First-principles data

* distorted cubic TaN(100) without adsorbates, surface Ta atom (bonded to 5 N, and to F of the adsorbate; 0.5 Å below the adsorbate-free surface's top heavy atom; one of 2 alike) beside reacted F2 (split into 2 × F (on Ta)), surface coverage 0.65 nm⁻²: RPBE ΔSCF on r2SCAN+rVV10 geometries (remark: its lab check passed, but had no case like this; the thin slab distorts; the surface is metastable, as it has a lower form; the slab is probably too thin, so it may be 0.4 eV off; other products may be lower) Ta 4f7/2 core-level shift with respect to the substrate line 0.22 eV